DFT results

| crystal | space group | system | functional | result |
|---|---|---|---|---|
| SrLaV2O6 | Fm-3m | - | r2SCAN meta-GGA | formation energy -3.17 eV per atom |
| Mg2ZrBr6 | P3m1 | start: r²SCAN | G₀W₀@r²SCAN | least direct gap by G0W0 from r2SCAN 1.89 eV; excess of the least direct gap over the band gap by G0W0 from r2SCAN 0.10 eV |